Simulation summary

When CdAs₂O₆ in P3̄1m, No. 162 (+3% isotropic strain within the (0001) plane) is calculated with GGA-PBEsol (remark: doubtful), the theoretical band gap is 1.49 eV.